First-principles data

trigonal CaZr5C3 [P-3, trigonal] by r²SCAN => theoretical density 4.96 g/cm³, ΔE vs. competing phases 65 meV atom⁻¹, atomisation energy per atom 6.60 eV/atom, total DOS at the Fermi energy 0.39 per eV per atom
orthorhombic Ag2Mg2SiO5 [Ibam, orthorhombic] by r²SCAN => theoretical density 4.72 g/cm³, ΔE vs. competing phases 50 meV atom⁻¹, atomisation energy per atom 4.95 eV/atom